Simulation summary

* zinc aluminate spinel, temperature: 300, grain: 20, mass of: Zn, mass: 27.0: Boltzmann equation in the hybrid HSE06, with Zn's mass set to 27 mean LTC at 300 K and 20 nm grain size from BTE calculations with the HSE06 hybrid functional after changing one element's atomic mass 9.17 W/m·K
* HfSiO4 (I41/amd), temperature: 300, grain: 20, mass of: Hf, mass: 28.1: Boltzmann equation in the hybrid HSE06, with Hf's mass set to 28.1 mean LTC at 300 K and 20 nm grain size from BTE calculations with the HSE06 hybrid functional after changing one element's atomic mass 11.16 W/m·K
* CaFe2O4-type CaCo2O4, temperature: 300, grain: 20, mass of: Co, mass: 27.0: Boltzmann equation in the hybrid HSE06, with Co's mass set to 27 mean LTC at 300 K and 20 nm grain size from BTE calculations with the HSE06 hybrid functional after changing one element's atomic mass 11.62 W/m·K
* BiMg2InN4 (No. 31), temperature: 300, grain: 20, mass of: Bi, mass: 121.8: Boltzmann equation in the hybrid HSE06, with Bi's mass set to 121.8 mean LTC at 300 K and 20 nm grain size from BTE calculations with the HSE06 hybrid functional after changing one element's atomic mass 6.94 W/m·K
* corundum-type Mg4Ta2O9 (No. 165), temperature: 300, grain: 20, mass of: Ta, mass: 24.3: Boltzmann equation in the hybrid HSE06, with Ta's mass set to 24.3 mean LTC at 300 K and 20 nm grain size from BTE calculations with the HSE06 hybrid functional after changing one element's atomic mass 4.49 W/m·K
* CuAl3As2Te2 (P-4m2), temperature: 300, grain: 20, mass of: Te, mass: 79.0: Boltzmann equation in the hybrid HSE06, with Te's mass set to 79 mean LTC at 300 K and 20 nm grain size from BTE calculations with the HSE06 hybrid functional after changing one element's atomic mass 3.21 W/m·K
* ordered Mg0.75Zn0.25Te (No. 215), temperature: 300, grain: 20, mass of: Zn, mass: 200.6: Boltzmann equation in the hybrid HSE06, with Zn's mass set to 200.6 mean LTC at 300 K and 20 nm grain size from BTE calculations with the HSE06 hybrid functional after changing one element's atomic mass 1.56 W/m·K
* monoclinic HfO2 (P21/c), temperature: 300, grain: 20, mass of: Hf, mass: 91.2: Boltzmann equation in the hybrid HSE06, with Hf's mass set to 91.2 mean LTC at 300 K and 20 nm grain size from BTE calculations with the HSE06 hybrid functional after changing one element's atomic mass 5.58 W/m·K
* ordered Mg0.5Cd0.5GeP2 (No. 82), temperature: 300, grain: 20, mass of: Cd, mass: 24.3: Boltzmann equation in the hybrid HSE06, with Cd's mass set to 24.3 mean LTC at 300 K and 20 nm grain size from BTE calculations with the HSE06 hybrid functional after changing one element's atomic mass 4.30 W/m·K